r²SCAN+rVV10 predicts that AgScTe₂ in P3m1, No. 156 has a bulk modulus B_0 of 54 GPa.
DFT-r2SCAN predicts that Al₄Sr in I4/mmm, No. 139 has a bulk modulus B_0 of 57 GPa.
DFT-r2SCAN predicts that NiPbTh in F4̄3m, No. 216 has a bulk modulus B_0 of 100 GPa.
DFT-r2SCAN gives B₂GaTi₂ in P6̄m2, No. 187 a bulk modulus B_0 of 169 GPa.